| Formula | Space group | Case | Theory | Remark | Result |
|---|---|---|---|---|---|
| TaVMoWO11 | R3m | - | LDA | - | enthalpy of formation -2.5 eV per atom |
| TiVO4 | P-421m | - | r2SCAN | - | density of states within about 0.4 eV of the Fermi energy 0.352 states/eV per atom; electron spin polarization in an energy window around EF 99.53 %; largest atomic spin magnetic moment 1.022 Bohr magnetons |
| cadmium manganese sulfide Cd2MnS3 | P3m1 | S-site Cl (Cl_{S}) (next to 3 Cd and 1 Mn), 1 in 12 | r2SCAN | not the ground state; doubtful: it includes the strain energy of another functional's geometry | ΔE_sub 1.0 eV |
| manganese zinc fluoride Mn3ZnF8 | P2/m | - | LDA | - | net spin moment 1.2 Bohr magnetons per atom |
| 2H-SiC | P63mc | Si-site Sb (Sb_{Si}), under -0.75% of biaxial strain in the (0001) plane, 25% Sb | LDA | doubtful | total spin moment ms of the cell 0.000 Bohr magnetons; largest atomic spin magnetic moment 0.000 Bohr magnetons |
| Cu-Sn-Bi compound Cu3Sn2Bi | P-3m1 | - | PBEsol | - | density of states within about 0.4 eV of the Fermi energy 0.393 states/eV per atom |
| scandium indium nitride Sc2InN3 | C2/m | (100) slab, 9.6 Å film | CHGNet 0.3.0+D3(BJ) (machine-learned potential) | - | surface formation energy 1.5 J m⁻² |
| Ga3PAs2 | P63mc | (10-10) surface, 3.4 Å film | HSE06@PBE | - | VBM depth below vacuum 5.7 eV |